## monoclinic ordered Zr0.5Ti0.5N (space group No. 12)
r²SCAN results
smallest interatomic separation: 2.128 angstrom